Simulation summary

We ran GGA-PBEsol on the tetragonal In3As2Sb(100) surface (space group #119) (8.8 Å thin film) and found that its surface energy per unit area is 0.49 J/m².
When the trigonal GaAl2As2Sb(11-20) surface (space group #156) (8.3 Å thin film) is calculated with GGA-PBEsol, the surface energy per unit area is 0.63 J/m².
When the (0001) surface of Ta2MoCo9 (space group R-3m) (12.3 Å film) is calculated with r2SCAN meta-GGA (remark: doubtful: it includes the strain energy of another functional's geometry), the surface energy per unit area is 3.07 J/m².
When the cubic cobalt(111) surface (space group #225) (10.0 Å thin film) is calculated with r2SCAN meta-GGA (remark: doubtful: it includes the strain energy of another functional's geometry), the surface energy per unit area is 2.80 J/m². Measurements on Co (Fm-3m) find a mean surface energy of 2.282 J/m² (high temperature, near melting point).